Q: What does PBEsol + Boltzmann transport give for FeB-type hafnium monosilicide (remark: the same calculation in r2SCAN missed its lab check)?
A: The phonon-limited electron mean free path at 295 K along the a axis, calculated as ρλ divided by the phonon-limited resistivity is 17.5 nm, the electron mean free path λ along b at 295 K, from the ρλ product and the phonon-limited resistivity is 16.8 nm, the phonon-limited electron mean free path at 295 K along the c axis, calculated as ρλ divided by the phonon-limited resistivity is 18.4 nm, the current-weighted average electronic mean free path in the a direction at 295 K is 18.5 nm, the current-weighted electron mean free path along the b axis at 295 K is 18.1 nm and the current-weighted electron mean free path along the c axis at 295 K is 19.5 nm.

Q: What does transition-state theory on optB88-vdW//r²SCAN+rVV10 give for the reaction AcOH → OAc* + H* (by O-H scission; AcOH = acetic acid) on Cu2O(100) with 5.6 bridging OH per nm² (a model of copper's native oxide) (1.43 nm² cell, gas at 10 Pa) (remark: r2SCAN+rVV10 missed its lab check on sticking probabilities; the product can fall back, so it assumes a further step that takes 1 s; with estimated vibrations)?
A: The log10 of net reaction events per site per second at 150 °C, disregarding competing reactions is -7.8, the log10 of net reaction events per site per second at 250 °C, disregarding competing reactions is -8.9, the log10 of net reaction events per site per second at 350 °C, disregarding competing reactions is -9.7 and the log10 of net reaction events per site per second at 450 °C, disregarding competing reactions is -10.3.